Formula; System; Functional; Shortest Ir(adsorbate)–Ir(surface) bond length [Å]; d_min(N–Ir), adsorbate N to surface Ir [Å]; d_min(C–Ir), adsorbate C to surface Ir [Å]; Longest intra-adsorbate Ir-N bond length [Å]; Longest intra-adsorbate C-N bond length [Å]; r(C–C) within the adsorbate [Å]
Ir(Me-amd)(CO)2 adsorbed on Ir(111) precovered with 1.9 Me-amd per nm²; 1.61 nm² cell, Me-amd: N,N'-dimethylacetamidinate; rev-vdW-DF2; 2.59; 2.04; 2.02; 2.31; 1.49; 1.52